Calculated properties

compound; system; functional; remark; average bond length around V [angstrom]; V offset from the regular lattice position [angstrom]; average bond length of the replaced host atom before doping [angstrom]
2H-MoS2 (space group P63/mmc) with V replacing 3.12% of the Mo atoms (5.8×10²⁰ cm⁻³); bulk layered solid, neutral supercell doping, frozen undoped r2SCAN+rVV10 lattice, site point group -6m2; r2SCAN+rVV10; not checked against measurements; 2.351; 0.00; 2.405